DFT results

Within r²SCAN, Pa2CuAu3 (space group Fmmm) is found to have an average volume per atom of 20 Å^3/atom.
Within r²SCAN, cubic K3NaO (space group Pm-3m) is found to have an average volume per atom of 34 Å^3/atom.
Within optB86b-vdW, In2TeS (space group R3m) is found to have an average volume per atom of 31 Å^3/atom.
ScZrAgGa (space group F-43m) was studied in r²SCAN, where its average volume per atom equals 19 Å^3/atom.